First-principles data

LAK on r2SCAN geometries gives wurtzite CdS (P63mc) with Cl on 2.78% of the S sites (5.5×10²⁰ cm⁻³) (periodic array of neutral dopants, at the undoped r2SCAN+rVV10 lattice, no spin-orbit coupling) (remark: not checked against measurements) a number of conduction electrons per impurity atom of 1.
rev-vdW-DF2 predicts that the reaction Pt(CH3)2(CO)2(g) + 3/2 N2H4(g) → Pt(s) + 2 CO(g) + 2 H2(g) + 3/2 N2(g) + 2 CH4(g) (remark: this method missed its lab check, putting depositions too far uphill) has a ΔE_elec of reaction of -1.10 eV, a ΔG_rxn (200 °C, each gas at 1 bar) of -4.75 eV, a ΔG_rxn (300 °C, each gas at 1 bar) of -5.36 eV and a ΔG_rxn (400 °C, each gas at 1 bar) of -5.97 eV.
r2SCAN predicts that Mn on Ir's site in IrO2 (space group P42/mnm) (rich limits set by the pure elements or spontaneous vacancies, ignoring other compounds) (remark: not checked against measurements) has a Mn impurity formation energy in the Ir-rich limit, referenced to bulk Mn of -2.93 eV and a Mn impurity formation energy in the O-rich limit, referenced to bulk Mn of -5.79 eV.
r2SCAN predicts that the Mg(Si)-Fᵢ complex in 4H-carborundum (4H polytype, charge +1, C1 but nearly Cs symmetry, local vibrational mode: the 4th highest of 5, in a phonon gap) (remark: the ground state's spin is unsure) has a squared amplitude of the normalized mass-weighted eigenvector on a C atom 1.46 Å from the defect F of 0.29, a kinetic energy distribution (KED) fraction for the Mg atom in the defect of 0.23, a kinetic energy distribution (KED) fraction for the F atom in the defect of 0.06, a squared amplitude of the normalized mass-weighted eigenvector on a C atom 2.11 Å from the defect Mg of 0.06, a squared amplitude of the normalized mass-weighted eigenvector on a C atom 2.13 Å from the defect Mg of 0.05 and a squared amplitude of the normalized mass-weighted eigenvector on a Si atom 2.54 Å from the defect Mg of 0.03.